First-principles data

When B at a subsurface interstitial site of Mo(110) (1.8 B atoms/nm², lowest-energy site 2.15–4.3 Å below the surface) is calculated with r²SCAN+rVV10 on rescaled rev-vdW-DF2 geometries (remark: the same calculation in rev-vdW-DF2 missed its lab check on pure metals), the ΔE_abs for BH3(g) → B(abs) + 3/2 H2(g) (negative if exothermic) is 0.59 eV and the energy relative to the adsorbed state B* is 1.59 eV.